Computed values

Task: estimate the HSE06 on r²SCAN geometries result for an O atom (neighbours Ga at 1.86 Å (which has 3 O), Ga at 1.88 Å (4 O), In at 2.24 Å (6 O); 3.08 Å from the defect) at an O vacancy (charge +1; the missing O was bonded to 1 Ga and 2 Zn; nearest metals Ga at 1.9 Å, Zn at 2.3 Å, Zn at 2.3 Å, Zn at 3.1 Å and In at 3.7 Å) in low-density amorphous InGaZnO4 (5.24 g/cm³) (remark: a learned potential made the glass; this form is never the stable one in HSE06).
Answer: N_s↑ − N_s↓ in the atom's PAW sphere 0.010 electrons and atomic p spin population (PAW sphere) 0.041 electrons